Formula & Symmetry & Method & Formation enthalpy [eV per atom] \\
\hline
Mg2ZrO4 & C2/m & HSE06 & -3.1 \\
AgInGeO4 & I-4 & MACE-MPA-0 (machine-learned potential) & -1.4 \\